Relaxed structures from a DFT study of the etch step *TaF2 + *F → TaF3(g) (the Ta is an adatom, and takes F from the terrace) on Ta(110) with 0.8 F per nm² on its terrace

They can include metastable forms and reference structures, such as a clean host or a free molecule. Learned potentials proposed many of the starting structures, and made any amorphous part.

A slab (3 F and 65 Ta atoms), relaxed in r2SCAN+rVV10 with the first 32 atoms held:
68
Lattice="11.4097 0 0 -3.8032 10.7572 0 0 0 22.5" pbc="T T F"
Ta 0.951 1.345 6
Ta 3.803 1.345 6
Ta 6.656 1.345 6
Ta 9.508 1.345 6
Ta 0 4.034 6
Ta 2.852 4.034 6
Ta 5.705 4.034 6
Ta 8.557 4.034 6
Ta -0.951 6.723 6
Ta 1.902 6.723 6
Ta 4.754 6.723 6
Ta 7.606 6.723 6
Ta -1.902 9.412 6
Ta 0.951 9.412 6
Ta 3.803 9.412 6
Ta 6.656 9.412 6
Ta 0 0 8.329
Ta 2.852 0 8.329
Ta 5.705 0 8.329
Ta 8.557 0 8.329
Ta -0.951 2.689 8.329
Ta 1.902 2.689 8.329
Ta 4.754 2.689 8.329
Ta 7.606 2.689 8.329
Ta -1.902 5.379 8.329
Ta 0.951 5.379 8.329
Ta 3.803 5.379 8.329
Ta 6.656 5.379 8.329
Ta -2.852 8.068 8.329
Ta 0 8.068 8.329
Ta 2.852 8.068 8.329
Ta 5.705 8.068 8.329
Ta 3.809 1.348 10.647
Ta 6.658 1.334 10.637
Ta 0.951 1.354 10.637
Ta -0.003 4.045 10.642
Ta 2.831 4.017 10.621
Ta -0.956 6.737 10.641
Ta 4.748 6.718 10.6
Ta -1.904 9.419 10.645
Ta 6.673 9.441 10.614
Ta 9.504 1.351 10.652
Ta 5.712 4.033 10.66
Ta 8.559 4.025 10.651
Ta 1.896 6.731 10.693
Ta 7.607 6.71 10.671
Ta 0.934 9.422 10.664
Ta 3.791 9.391 10.686
Ta 3.801 5.328 12.814
Ta -1.881 5.362 12.832
Ta 5.747 8.102 12.797
Ta 2.789 0.05 12.9
Ta 5.655 0.043 12.878
Ta 11.387 0.032 12.901
Ta 7.649 2.62 12.884
Ta -0.889 2.688 12.888
Ta 1.906 2.702 12.917
Ta 4.803 2.677 12.88
Ta 8.552 8.08 12.89
Ta -0.144 8.164 12.894
Ta 4.719 10.745 12.879
Ta 0.932 5.384 12.959
Ta 6.696 5.326 13.134
Ta 2.841 8.076 13.17
F 1.074 7.065 14.303
Ta 4.823 6.731 14.854
F 6.41 5.567 15.248
F 3.261 7.884 15.3

A slab (3 F and 65 Ta atoms), relaxed in r2SCAN+rVV10 with the first 32 atoms held:
68
Lattice="11.4097 0 0 -3.8032 10.7572 0 0 0 22.5" pbc="T T F"
Ta 0.951 1.345 6
Ta 3.803 1.345 6
Ta 6.656 1.345 6
Ta 9.508 1.345 6
Ta 0 4.034 6
Ta 2.852 4.034 6
Ta 5.705 4.034 6
Ta 8.557 4.034 6
Ta -0.951 6.723 6
Ta 1.902 6.723 6
Ta 4.754 6.723 6
Ta 7.606 6.723 6
Ta -1.902 9.412 6
Ta 0.951 9.412 6
Ta 3.803 9.412 6
Ta 6.656 9.412 6
Ta 0 0 8.329
Ta 2.852 0 8.329
Ta 5.705 0 8.329
Ta 8.557 0 8.329
Ta -0.951 2.689 8.329
Ta 1.902 2.689 8.329
Ta 4.754 2.689 8.329
Ta 7.606 2.689 8.329
Ta -1.902 5.379 8.329
Ta 0.951 5.379 8.329
Ta 3.803 5.379 8.329
Ta 6.656 5.379 8.329
Ta -2.852 8.068 8.329
Ta 0 8.068 8.329
Ta 2.852 8.068 8.329
Ta 5.705 8.068 8.329
Ta 0.946 1.334 10.636
Ta 3.804 1.336 10.643
Ta 6.645 1.348 10.641
Ta 9.488 1.361 10.642
Ta -0.006 4.035 10.638
Ta 2.834 4.005 10.618
Ta -0.949 6.722 10.635
Ta 4.766 6.737 10.603
Ta -1.897 9.411 10.646
Ta 6.662 9.428 10.649
Ta 5.706 4.044 10.671
Ta 8.554 4.044 10.662
Ta 1.907 6.733 10.667
Ta 7.606 6.722 10.665
Ta 0.951 9.411 10.657
Ta 3.787 9.408 10.685
Ta 3.774 5.337 12.782
Ta 0.008 0.015 12.94
Ta 2.817 0.01 12.905
Ta 5.643 0.057 12.9
Ta 8.421 0.103 12.864
Ta 1.885 2.64 12.896
Ta -0.949 2.7 12.867
Ta 4.737 2.685 12.883
Ta 7.595 2.689 12.895
Ta -1.835 5.363 12.895
Ta 0.939 5.394 12.873
Ta -2.79 8.017 12.852
Ta -0.022 8.068 12.884
Ta 5.745 8.106 12.928
Ta 6.688 5.389 13.151
Ta 2.803 8.072 13.162
F 6.043 9.931 14.233
Ta 4.692 6.615 14.87
F 6.319 5.498 15.266
F 3.15 7.842 15.272

A slab (3 F and 65 Ta atoms), relaxed in r2SCAN+rVV10 with the first 32 atoms held:
68
Lattice="11.4097 0 0 -3.8032 10.7572 0 0 0 22.5" pbc="T T F"
Ta 0.951 1.345 6
Ta 3.803 1.345 6
Ta 6.656 1.345 6
Ta 9.508 1.345 6
Ta 0 4.034 6
Ta 2.852 4.034 6
Ta 5.705 4.034 6
Ta 8.557 4.034 6
Ta -0.951 6.723 6
Ta 1.902 6.723 6
Ta 4.754 6.723 6
Ta 7.606 6.723 6
Ta -1.902 9.412 6
Ta 0.951 9.412 6
Ta 3.803 9.412 6
Ta 6.656 9.412 6
Ta 0 0 8.329
Ta 2.852 0 8.329
Ta 5.705 0 8.329
Ta 8.557 0 8.329
Ta -0.951 2.689 8.329
Ta 1.902 2.689 8.329
Ta 4.754 2.689 8.329
Ta 7.606 2.689 8.329
Ta -1.902 5.379 8.329
Ta 0.951 5.379 8.329
Ta 3.803 5.379 8.329
Ta 6.656 5.379 8.329
Ta -2.852 8.068 8.329
Ta 0 8.068 8.329
Ta 2.852 8.068 8.329
Ta 5.705 8.068 8.329
Ta 0.965 1.341 10.636
Ta 3.801 1.347 10.626
Ta 9.518 1.338 10.637
Ta 6.65 1.353 10.649
Ta -0.015 4.013 10.624
Ta 8.548 4.037 10.649
Ta 1.891 6.731 10.606
Ta 7.603 6.725 10.627
Ta 3.818 9.434 10.624
Ta 6.664 9.401 10.637
Ta 2.856 4.05 10.676
Ta 5.703 4.035 10.68
Ta -0.959 6.734 10.662
Ta 4.741 6.714 10.676
Ta -1.904 9.414 10.673
Ta 0.938 9.416 10.663
Ta 0.885 5.366 12.827
Ta 2.842 8.134 12.827
Ta 5.685 0.039 12.883
Ta 11.396 0.01 12.879
Ta 2.831 0.081 12.886
Ta 4.752 2.631 12.919
Ta 7.711 2.615 12.875
Ta -0.937 2.663 12.909
Ta 1.913 2.7 12.869
Ta 6.709 5.399 12.919
Ta 9.464 5.383 12.883
Ta 5.699 8.053 12.87
Ta 8.474 8.062 12.886
Ta 4.784 10.752 12.908
Ta -0.069 8.116 13.121
Ta 3.745 5.419 13.195
F 5.39 4.256 14.26
Ta 1.817 6.783 14.867
F 3.418 5.651 15.3
F 0.213 7.917 15.252

A molecule (3 F and 1 Ta atoms), relaxed in r2SCAN+rVV10:
4
pbc="F F F"
Ta 0 0 0.001
F 1.662 0.693 -0.32
F -1.395 1.114 0.396
F -0.267 -1.808 -0.077

A slab (3 F and 65 Ta atoms), relaxed in r2SCAN+rVV10 with the first 32 atoms held:
68
Lattice="11.4097 0 0 -3.8032 10.7572 0 0 0 22.5" pbc="T T F"
Ta 0.951 1.345 6
Ta 3.803 1.345 6
Ta 6.656 1.345 6
Ta 9.508 1.345 6
Ta 0 4.034 6
Ta 2.852 4.034 6
Ta 5.705 4.034 6
Ta 8.557 4.034 6
Ta -0.951 6.723 6
Ta 1.902 6.723 6
Ta 4.754 6.723 6
Ta 7.606 6.723 6
Ta -1.902 9.412 6
Ta 0.951 9.412 6
Ta 3.803 9.412 6
Ta 6.656 9.412 6
Ta 0 0 8.329
Ta 2.852 0 8.329
Ta 5.705 0 8.329
Ta 8.557 0 8.329
Ta -0.951 2.689 8.329
Ta 1.902 2.689 8.329
Ta 4.754 2.689 8.329
Ta 7.606 2.689 8.329
Ta -1.902 5.379 8.329
Ta 0.951 5.379 8.329
Ta 3.803 5.379 8.329
Ta 6.656 5.379 8.329
Ta -2.852 8.068 8.329
Ta 0 8.068 8.329
Ta 2.852 8.068 8.329
Ta 5.705 8.068 8.329
Ta 3.783 1.316 10.61
Ta 0.941 1.351 10.646
Ta 0.002 4.035 10.636
Ta 5.705 4.034 10.617
Ta -0.939 6.718 10.648
Ta 7.618 6.74 10.633
Ta -1.901 9.414 10.644
Ta 0.96 9.405 10.646
Ta 3.803 9.416 10.636
Ta 6.647 9.422 10.649
Ta 6.659 1.348 10.675
Ta 9.508 1.35 10.661
Ta 2.854 4.038 10.674
Ta 8.555 4.024 10.674
Ta 1.906 6.725 10.661
Ta 4.746 6.718 10.673
Ta 4.706 2.624 12.799
Ta 6.686 5.422 12.805
Ta -0.893 2.688 12.879
Ta 1.874 2.694 12.889
Ta -1.88 5.372 12.878
Ta 0.91 5.391 12.873
Ta -2.844 8.081 12.908
Ta -0.029 8.09 12.896
Ta 2.832 8.123 12.88
Ta 5.69 8.084 12.878
Ta -3.772 10.738 12.896
Ta 1.916 10.732 12.888
Ta 4.78 10.723 12.874
Ta -0.956 10.752 12.908
Ta 7.624 2.688 13.166
Ta 3.796 5.395 13.165
Ta 5.622 3.919 14.968
F 7.361 2.88 15.216
F 4.063 5.213 15.216
F 5.192 3.307 16.709

A slab (3 F and 65 Ta atoms), relaxed in r2SCAN+rVV10 with the first 32 atoms held:
68
Lattice="11.4097 0 0 -3.8032 10.7572 0 0 0 22.5" pbc="T T F"
Ta 0.951 1.345 6
Ta 3.803 1.345 6
Ta 6.656 1.345 6
Ta 9.508 1.345 6
Ta 0 4.034 6
Ta 2.852 4.034 6
Ta 5.705 4.034 6
Ta 8.557 4.034 6
Ta -0.951 6.723 6
Ta 1.902 6.723 6
Ta 4.754 6.723 6
Ta 7.606 6.723 6
Ta -1.902 9.412 6
Ta 0.951 9.412 6
Ta 3.803 9.412 6
Ta 6.656 9.412 6
Ta 0 0 8.329
Ta 2.852 0 8.329
Ta 5.705 0 8.329
Ta 8.557 0 8.329
Ta -0.951 2.689 8.329
Ta 1.902 2.689 8.329
Ta 4.754 2.689 8.329
Ta 7.606 2.689 8.329
Ta -1.902 5.379 8.329
Ta 0.951 5.379 8.329
Ta 3.803 5.379 8.329
Ta 6.656 5.379 8.329
Ta -2.852 8.068 8.329
Ta 0 8.068 8.329
Ta 2.852 8.068 8.329
Ta 5.705 8.068 8.329
Ta 0.939 1.344 10.643
Ta 0.011 4.036 10.64
Ta 5.691 4.014 10.63
Ta -0.939 6.713 10.645
Ta 7.621 6.745 10.599
Ta -1.909 9.402 10.633
Ta 0.954 9.401 10.644
Ta 3.801 9.424 10.64
Ta 6.642 9.421 10.644
Ta 3.802 1.343 10.668
Ta 6.66 1.355 10.684
Ta 9.503 1.351 10.666
Ta 2.861 4.041 10.684
Ta 8.561 4.03 10.655
Ta 1.91 6.721 10.666
Ta 4.749 6.725 10.655
Ta 1.873 2.707 12.836
Ta 6.7 5.441 12.75
Ta 1.928 10.736 12.836
Ta -0.903 2.688 12.891
Ta -1.877 5.357 12.885
Ta 0.911 5.4 12.896
Ta -2.853 8.067 12.906
Ta -0.029 8.068 12.892
Ta 2.836 8.113 12.891
Ta 5.677 8.084 12.885
Ta -3.793 10.73 12.892
Ta -0.983 10.712 12.869
Ta 4.788 10.726 12.896
Ta 4.746 2.679 13.004
Ta 7.66 2.728 13.156
Ta 3.822 5.442 13.156
Ta 5.838 4.221 14.95
F 4.671 2.571 15.168
F 7.367 2.937 15.266
F 4.118 5.235 15.266

A slab (3 F and 65 Ta atoms), relaxed in r2SCAN+rVV10 with the first 32 atoms held:
68
Lattice="11.4097 0 0 -3.8032 10.7572 0 0 0 22.5" pbc="T T F"
Ta 0.951 1.345 6
Ta 3.803 1.345 6
Ta 6.656 1.345 6
Ta 9.508 1.345 6
Ta 0 4.034 6
Ta 2.852 4.034 6
Ta 5.705 4.034 6
Ta 8.557 4.034 6
Ta -0.951 6.723 6
Ta 1.902 6.723 6
Ta 4.754 6.723 6
Ta 7.606 6.723 6
Ta -1.902 9.412 6
Ta 0.951 9.412 6
Ta 3.803 9.412 6
Ta 6.656 9.412 6
Ta 0 0 8.329
Ta 2.852 0 8.329
Ta 5.705 0 8.329
Ta 8.557 0 8.329
Ta -0.951 2.689 8.329
Ta 1.902 2.689 8.329
Ta 4.754 2.689 8.329
Ta 7.606 2.689 8.329
Ta -1.902 5.379 8.329
Ta 0.951 5.379 8.329
Ta 3.803 5.379 8.329
Ta 6.656 5.379 8.329
Ta -2.852 8.068 8.329
Ta 0 8.068 8.329
Ta 2.852 8.068 8.329
Ta 5.705 8.068 8.329
Ta 9.517 1.333 10.645
Ta -0.019 4.009 10.609
Ta 2.824 4.001 10.611
Ta 5.724 4.021 10.648
Ta 4.772 6.75 10.609
Ta 7.602 6.724 10.648
Ta 1.916 6.755 10.605
Ta 6.652 9.419 10.647
Ta 3.82 1.334 10.672
Ta 6.661 1.334 10.657
Ta 0.965 1.357 10.703
Ta 8.571 4.025 10.65
Ta -0.966 6.731 10.65
Ta -1.901 9.42 10.658
Ta 0.939 9.417 10.667
Ta 3.789 9.407 10.697
Ta 3.866 5.318 12.689
Ta 0.904 5.433 12.789
Ta -0.002 0.006 12.898
Ta 2.839 0.043 12.894
Ta 4.817 2.64 12.907
Ta -0.903 2.69 12.872
Ta 7.65 2.664 12.896
Ta 6.718 5.346 12.907
Ta 9.435 5.406 12.904
Ta -0.047 8.114 12.908
Ta 5.679 8.057 12.876
Ta 8.523 8.088 12.895
Ta 1.935 10.692 12.892
Ta 4.769 10.737 12.897
Ta 1.951 2.849 13.205
Ta 2.825 7.898 13.215
Ta 2.292 5.367 15.047
F 2.241 3.353 15.281
F 2.777 7.348 15.271
F 1.021 5.58 16.414
